Calculated properties

Calculations on BiAs₅Se₆Te₃ [P3m1, trigonal] with r2SCAN yield a computed smallest direct gap of 0.442 eV. With HSE06, we obtain for Zn₄PbS₃Se₂ [C2/m, monoclinic] a computed smallest direct gap of 1.245 eV. With HSE06, we obtain for HfZnMgO₄ [Imma, orthorhombic] a computed smallest direct gap of 5.123 eV. With GLLB-SC, we obtain for beta-acetonitrile (C₂H₃N) [Cmc2₁, orthorhombic] (+3% uniaxial strain along [010]) a computed smallest direct gap of 10.05 eV.